{"compound": "tetragonal C1 N3 Ti4", "space_group": "I4/mmm, No. 139", "method": "HSE06", "E_form [eV per atom]": -1.68}